Calculated properties

Compound, System, Method, Remark, ⟨M–O⟩ bond length of 4-coordinated O at the negative polar (P⁻) termination [Å], Mean Bader charge on O atoms coordinated to 4 cations on the negatively poled surface [e]
polar o-phase (Pca21) ZrO2 (001) film with 6 layers of metal ions and vacuum on both sides, "bare slab, polar direction along c, face labels follow the polarization of the bulk-truncated structure", r²SCAN+rVV10, "not checked against measurements; the film left that phase as it relaxed, and what it became depends on the search", 2.25, -1.38